formula  space group  case  method  remark  result
Ti  P6_3/mmc, hexagonal  1/3[-12-10](10-10) slip, 3% out-of-plane tensile strain, with work against the resulting constant stress counted in the energy  RPBE on r2SCAN geometries  not checked against measurements; the true top may lie between two points  unstable stacking fault energy γ_usf with relaxation only normal to the slip plane 197 mJ/m²
W  Im-3m, cubic  1/2[1-11](110) slip, in-plane biaxial strain of +2% (positive = tensile)  LDA on r2SCAN geometries  not checked against measurements  unstable stacking fault energy γ_usf with relaxation only normal to the slip plane 1836 mJ/m²
BN  P6_3mc, hexagonal  1/3[2-1-10](0001) slip, cut between bilayers, i.e. shuffle set  PBEsol on r2SCAN geometries  not checked against measurements  γ_us (normal and lateral relaxation) 6776 mJ/m²
Ni3Si  Pm-3m, cubic  1/2[1-10](111) slip, slip between atomic layers separated by 2.00 Å  PBEsol on r2SCAN geometries  not checked against measurements  γ_us (normal and lateral relaxation) 916 mJ/m²
BAs  F-43m  slip by 1/2[1-10] on (110)  PBEsol on r2SCAN geometries  not checked against measurements  unstable stacking fault energy γ_usf with relaxation only normal to the slip plane 4070 mJ/m²
ZnTe  F-43m, cubic  1/2[1-10](111) slip, shuffle set, free-electron concentration of 10×10²⁰ cm⁻³  LDA on r2SCAN geometries  not checked against measurements  γ_us (normal and lateral relaxation) 368 mJ/m²
GaP  F-43m, cubic  1/2[1-10](111) slip, shuffle-type slip, interplanar direction extended by 3%, energy counted with the work against the fixed normal stress  PBEsol on r2SCAN geometries  not checked against measurements  unstable stacking fault energy γ_usf with relaxation only normal to the slip plane 1361 mJ/m²
TiO2  P4_2/mnm, tetragonal  [001](010) slip, slip between atomic layers separated by 0.90 Å  LDA on r2SCAN geometries  not checked against measurements; the crystal is soft or unstable, so it depends on the cell's height  unstable stacking fault energy γ_usf with relaxation only normal to the slip plane 2045 mJ/m²
InN  P63mc  slip by 1/3[1-100] on (0001), in the glide set, under 2% compressive biaxial strain in the plane  HSE06 on r2SCAN geometries  not checked against measurements  unstable stacking fault energy γ_usf with relaxation only normal to the slip plane 1577 mJ/m²; generalized stacking fault energy (GSFE) at the end of the slip path, relaxed only normal to the fault plane 80.4 mJ/m²
Zr  P63/mmc  slip by 1/3[-1-123] on (11-22)  PBEsol on r2SCAN geometries  not checked against measurements  γ_us (normal and lateral relaxation) 739 mJ/m²
AlAs  F-43m  slip by 1/6[11-2] on (111), in the glide set, under 3% compressive strain along the plane's normal, counting the work against that constant stress  LDA on r2SCAN geometries  not checked against measurements  unstable stacking fault energy γ_usf with relaxation only normal to the slip plane 1464 mJ/m²; generalized stacking fault energy (GSFE) at the end of the slip path, relaxed only normal to the fault plane 30.8 mJ/m²
Ag3Sn  Pmmn, orthorhombic  [100](010) slip, interplanar spacing at the slip plane 2.40 Å, lattice parameters b < c < a  PBEsol on r2SCAN geometries  not checked against measurements  γ_us (normal and lateral relaxation) 271 mJ/m²
GaN  P63mc  slip by 1/3[-12-10] on (10-10), between atomic planes 1.84 Å apart, with 2×10²⁰ free electrons per cm³  DFT (r2SCAN)  not checked against measurements  unstable stacking fault energy γ_usf with relaxation only normal to the slip plane 2519 mJ/m²; u_max/u_slip on the γ-line, with relaxation only perpendicular to the slip plane 0.5; ideal shear strength (atoms relaxed only normal to the slip plane) 25.97 GPa
Cu  Fm-3m, cubic  1/6[11-2](111) slip, generalized planar fault energy path for twinning, starting from an existing ISF, slip on the adjacent plane  LDA on r2SCAN geometries  not checked against measurements  unstable stacking fault energy γ_usf relative to the perfect crystal, relaxed only along the fault normal 229 mJ/m²; total fault energy after complete slip with respect to the perfect lattice (normal relaxation only) 50.6 mJ/m²
InSb  F-43m  slip by 1/6[11-2] on (111), in the glide set, under 2% tensile biaxial strain in the plane  HSE06 on r2SCAN geometries  not checked against measurements; the cell has little or no gap  unstable stacking fault energy γ_usf with relaxation only normal to the slip plane 857 mJ/m²; generalized stacking fault energy (GSFE) at the end of the slip path, relaxed only normal to the fault plane 37.4 mJ/m²
ZnO  P63mc  slip by 1/3[-12-10] on (10-10), between atomic planes 0.93 Å apart, between its closer planes  PBEsol on r2SCAN geometries  not checked against measurements  γ_us (normal and lateral relaxation) 1444 mJ/m²
ZnS  P63mc  slip by 1/3[-1-123] on (11-22), between atomic planes 1.22 Å apart  DFT (r2SCAN)  not checked against measurements  unstable stacking fault energy γ_usf with relaxation only normal to the slip plane 1320 mJ/m²; u_max/u_slip on the γ-line, with relaxation only perpendicular to the slip plane 0.73; ideal shear strength (atoms relaxed only normal to the slip plane) 12.63 GPa
CdSe  P6_3mc, hexagonal  1/3[2-1-10](0001) slip, cut between bilayers, i.e. shuffle set  PBEsol on r2SCAN geometries  not checked against measurements  γ_us (normal and lateral relaxation) 398 mJ/m²
SiC  P6_3mc, hexagonal  1/3[2-1-10](0001) slip, shuffle-type slip plane of the 4H structure  PBEsol on r2SCAN geometries  not checked against measurements  unstable stacking fault energy γ_usf with relaxation only normal to the slip plane 3876 mJ/m²
InP  F-43m, cubic  1/2[1-10](111) slip, shuffle-type slip, both in-plane axes elongated by 2%  LDA on r2SCAN geometries  not checked against measurements  γ_us (normal and lateral relaxation) 872 mJ/m²
AlSb  F-43m, cubic  1/6[11-2](111) slip, glide set, free-electron concentration of 10×10²⁰ cm⁻³  PBEsol on r2SCAN geometries  not checked against measurements  unstable stacking fault energy γ_usf with relaxation only normal to the slip plane 1065 mJ/m²; generalized stacking fault energy (GSFE) at the end of the slip path, relaxed only normal to the fault plane 14.8 mJ/m²
TiB2  P6/mmm, hexagonal  1/3[11-20](0001) slip, slip between atomic layers separated by 1.61 Å  PBEsol on r2SCAN geometries  not checked against measurements  γ_us (normal and lateral relaxation) 3455 mJ/m²
AlN  P6_3mc, hexagonal  1/3[-12-10](10-10) slip, cut at d = 1.82 Å, normal strain ε_⊥ = +3% (tension positive), with the work term of the constant normal stress included  DFT (r2SCAN)  not checked against measurements  unstable stacking fault energy γ_usf with relaxation only normal to the slip plane 2543 mJ/m²; u_max/u_slip on the γ-line, with relaxation only perpendicular to the slip plane 0.5; ideal shear strength (atoms relaxed only normal to the slip plane) 26.35 GPa
InAs  F-43m, cubic  1/2[1-10](111) slip, shuffle set, ε_xx = ε_yy = −2% with x and y in the slip plane  LDA on r2SCAN geometries  not checked against measurements  γ_us (normal and lateral relaxation) 626 mJ/m²